{"compound": "monoclinic Na3Nb3O6(BO3)2", "space_group": "Cc", "method": "r2SCAN meta-GGA", "ion-clamped dielectric constant (r²SCAN)": 4.04}
{"compound": "triclinic CsB2F7", "space_group": "P1", "method": "r2SCAN meta-GGA", "ion-clamped dielectric constant (r²SCAN)": 1.76}
{"compound": "Pb3TeO6", "space_group": "C2/m", "method": "r2SCAN meta-GGA", "ion-clamped dielectric constant (r²SCAN)": 5.63}
{"compound": "tetragonal Be4OF6", "space_group": "P42/nmc", "method": "r2SCAN meta-GGA", "ion-clamped dielectric constant (r²SCAN)": 2.02}